With PW91, we obtain for an atomically thin sheet of GeSe (germanium selenide) (+1% equibiaxial in-plane strain) an energy relative to the unstrained cell of 1.407 meV/atom and a mean in-plane stress, positive in tension of 0.410 N/m. Calculations on Y2GeSiO7 in #8 (-1.5% axial strain along [001] at fixed cross-section) with SevenNet-l3i5+D3(BJ) (machine-learned potential) yield an energy relative to the unstrained cell of 1.653 meV/atom and a uniaxial stress, positive in tension of -2.614 GPa. With GGA-PBE, we obtain for Pb2ZrTiO6 (PZT 50/50) in #99 (-2% (001) biaxial strain) an energy relative to the unstrained cell of 3.162 meV/atom and a mean in-plane stress, positive in tension of -1.663 GPa. With GGA-PBEsol, we obtain for CuW in #123 (-2% (001) biaxial strain) (remark: doubtful) an energy relative to the unstrained cell of 10.12 meV/atom. Calculations on GaAl3N4 in P3m1 (-0.5% biaxial strain in the (0001) plane) with GGA-PBEsol yield an energy relative to the unstrained cell of 0.806 meV/atom and a mean in-plane stress, positive in tension of -2.295 GPa. Calculations on CaMn4O8 in R-3m (+1% biaxial strain in the (0001) plane, other dimensions held) with SevenNet-0 (machine-learned potential) yield an energy relative to the unstrained cell of 2.196 meV/atom and a mean in-plane stress, positive in tension of 2.566 GPa. Calculations on Sn8PtPd in #21 (+3% axial strain along [100] at fixed cross-section) with GGA-PBE yield an energy relative to the unstrained cell of 7.074 meV/atom and a uniaxial stress, positive in tension of 2.709 GPa. With PBE+D3(BJ), we obtain for ZnSn3O4 in #25 (+3% (001) biaxial strain, out-of-plane dimension fixed) an energy relative to the unstrained cell of 13.49 meV/atom and a mean in-plane stress, positive in tension of 4.251 GPa. With PBEsol+D3(BJ), we obtain for beta-gallium(II) sulfide (+1.5% (0001) biaxial strain) an energy relative to the unstrained cell of 3.716 meV/atom and a mean in-plane stress, positive in tension of 2.047 GPa. Calculations on Mo2TaCN2 in #8 (-1.6% (100) biaxial strain) with PET-OMat-S (machine-learned potential) yield an energy relative to the unstrained cell of 12.47 meV/atom and a mean in-plane stress, positive in tension of -12.05 GPa. Calculations on ZrSiC2 in #156 (ε_[1-100] = +1%, uniaxial) with PET-MAD-S 1.6 (machine-learned potential) yield an energy relative to the unstrained cell of 1.114 meV/atom and a uniaxial stress, positive in tension of 2.611 GPa. With PET-OMat-S (machine-learned potential), we obtain for NiPtGe2 in #31 (-0.5% (001) biaxial strain) an energy relative to the unstrained cell of 0.426 meV/atom and a mean in-plane stress, positive in tension of -0.907 GPa. With PET-OMAD-S (machine-learned potential), we obtain for ZrMoN2 in P-6m2 (-0.5% biaxial strain in the (0001) plane) an energy relative to the unstrained cell of 0.678 meV/atom and a mean in-plane stress, positive in tension of -2.067 GPa. With PET-OMat-S (machine-learned potential), we obtain for Ni9Fe2Mn in #164 (+3% axial strain along [11-20] at fixed cross-section) an energy relative to the unstrained cell of 9.510 meV/atom and a uniaxial stress, positive in tension of 8.745 GPa. Calculations on GaInCu2O4 in #58 (+1% (100) biaxial strain) with GGA-PBE yield an energy relative to the unstrained cell of 2.072 meV/atom and a mean in-plane stress, positive in tension of 2.757 GPa. With MACE-MPA-0 (machine-learned potential), we obtain for Mn2Te3 in #167 (+0.8% (0001) biaxial strain) an energy relative to the unstrained cell of 0.532 meV/atom and a mean in-plane stress, positive in tension of 0.415 GPa. Calculations on SnSi5 in P3m1 (-2.4% biaxial strain in the (0001) plane) with GFN1-xTB (tight binding) yield an energy relative to the unstrained cell of 13.53 meV/atom and a mean in-plane stress, positive in tension of -3.781 GPa. With GGA-PBEsol, we obtain for SnPbTe2 in #51 (+1% (001) biaxial strain) an energy relative to the unstrained cell of 1.091 meV/atom and a mean in-plane stress, positive in tension of 0.604 GPa. With SevenNet-l3i5 (machine-learned potential), we obtain for PtSr2TeO6 in #87 (+1.5% (100) biaxial strain) an energy relative to the unstrained cell of 3.556 meV/atom and a mean in-plane stress, positive in tension of 2.676 GPa. With CHGNet 0.3.0 (machine-learned potential), we obtain for CuPt-ordered In2AsSb in #160 (+1% (10-10) biaxial strain, out-of-plane dimension fixed) an energy relative to the unstrained cell of 1.491 meV/atom and a mean in-plane stress, positive in tension of 0.694 GPa. With CHGNet 0.3.0 (machine-learned potential), we obtain for CuAl in #166 (+1% (10-10) biaxial strain) an energy relative to the unstrained cell of 1.252 meV/atom and a mean in-plane stress, positive in tension of 1.329 GPa. Calculations on Al7Pt3MoW in #149 (-1.5% (11-20) biaxial strain) with PET-OMat-S (machine-learned potential) yield an energy relative to the unstrained cell of 5.406 meV/atom and a mean in-plane stress, positive in tension of -3.842 GPa. With GGA-PBEsol, we obtain for Co3TaLi4O8 in #166 (-4.5% axial strain along [0001] at fixed cross-section) (remark: doubtful) an energy relative to the unstrained cell of 13.99 meV/atom. Calculations on Pt2Si (diplatinum silicide) in #139 (+2.4% (110) biaxial strain, out-of-plane dimension fixed) with PET-MAD-S 1.6 (machine-learned potential) (remark: doubtful) yield an energy relative to the unstrained cell of 22.22 meV/atom and a mean in-plane stress, positive in tension of 9.050 GPa.